crystal & case & method & remark & result \\
\hline
non-crystalline InGaZnO4 & Ga atom (bonded to 5 O; 3.28 Å from the defect) at an O vacancy holding one H (charge -1; as H on metal; the missing O was bonded to 3 In and 1 Zn; nearest metals Zn at 1.5 Å, Zn at 1.7 Å, Zn at 1.8 Å, Zn at 2.4 Å and Zn at 3.2 Å) & r2SCAN & such values missed their lab check; a learned potential made the glass; metals trap two of the electrons, and in HSE06 such forms are almost never as stable as charge +1; includes a lasting rearrangement of the glass & quadrupole coupling C_Q of ⁷¹Ga -19.2 MHz; field-gradient asymmetry η 0.14 \\
amorphous In-Ga-Zn oxide (In:Ga:Zn = 1:3:2) & Ga atom (bonded to 4 O at 1.83 to 1.88 Å), defect-free, quenched sample 2 & LAK on r2SCAN geometries & such values missed their lab check; a learned potential made the glass & quadrupole coupling C_Q of ⁷¹Ga -13.1 MHz \\
amorphous InGaO_x (In/Ga = 1/5) & Ga atom (bonded to 6 O; 2.38 Å from the defect) at interstitial H (charge -1; as a hydroxyl; nearest metals Ga at 2.3 Å, Ga at 2.4 Å, In at 2.6 Å, Ga at 2.8 Å and Ga at 3.0 Å) & LAK on r2SCAN geometries & such values missed their lab check; a learned potential made the glass; metals trap two of the electrons, and in HSE06 such forms are almost never as stable as charge +1 & quadrupole coupling C_Q of ⁷¹Ga 10.6 MHz \\
amorphous GaZnO_x (Ga/Zn = 1/1) & Ga atom (bonded to 5 O at 1.85 to 1.97 Å), defect-free quenched configuration #2 & LAK on r2SCAN geometries & such values missed their lab check; a learned potential made the glass & quadrupole coupling C_Q of ⁷¹Ga 23.4 MHz \\